DFT results

Calculations on the 121Sb Mössbauer spectrum of Sr2ZnSbAs (P21/m) with r2SCAN+rVV10 yield a Sb Mössbauer shift δ (w.r.t. InSb) of 1.07 mm/s, a quadrupole coupling eQV_zz at the Sb site of -3.39 mm/s, a Vzz(Sb) of 7.73 ×10²¹ V/m² and an EFG asymmetry parameter η at the Sb site of 0.69.

Calculations on Cd2TeSe (I-42d) with r2SCAN+rVV10 yield a B/G of 3.42, a P-wave velocity VP of 3.42 km s⁻¹, a transverse speed of sound of 1.57 km s⁻¹, an average sound speed v_avg of 1.77 km s⁻¹, a TD of 167 K and a minimum lattice thermal conductivity κ_min of 0.37 W/m-K.